## HfSTe (P3m1, #156)
optB88-vdW results
D(E) averaged from about 0.4 eV below to about 0.4 eV above E$_F$: 0.198 states/eV per atom